Calculated properties

[vdW-DF] Cu₁₂IrNi [P1̄] (remark: doubtful: it includes the strain energy of another functional's geometry): E_mix (ref. NiCu₆ and IrCu₆, both C2/m) = -2.902 meV atom⁻¹